With DFT-PBE, we obtain for Ge2 Ni1 Pt3 Si2 in Pm (-3% biaxial strain parallel to (001)) a near-Fermi-level density of states (DOS, window half-width ≈ 0.2 eV) of 0.320 states/eV per atom, an energy difference ΔE with respect to the unstrained lattice of 22.00 meV per atom and a mean in-plane normal stress in the tension-positive convention of -7.608 GPa. Calculations on ordered GaSe$_{0.25}$S$_{0.75}$ in Pm with DFT-PBEsol yield a crystal density of 4.133 g/cm^3, a mean nearest-neighbor separation of 2.337 Å, a lattice constant b of 3.675 Å, a c of 9.333 Å, a β angle of the conventional unit cell of 90.76 degrees and an avg. NN distance at the Ga site (4 neighbors) of 2.381 Å.